{"formula": "hexagonal boron nitride", "case": "vacancy–boron defect pair (v_N–B_N), at the measured lattice, charge 0, spin 1/2, about Cs symmetry, nucleus: B with 2 N at 1.39 to 1.40 Å, 2.71 Å from the atom with the most spin", "xc": "HSE", "remark": "in a test radical the isotropic part was over 25% off the all-electron value", "smallest-magnitude principal value of the ¹¹B hyperfine tensor [MHz]": -6.01, "intermediate-magnitude principal value of the ¹¹B hyperfine tensor [MHz]": -7.67, "¹¹B hyperfine tensor eigenvalue of largest magnitude [MHz]": -8.03, "core contribution to A_iso(¹¹B) [MHz]": 1.02}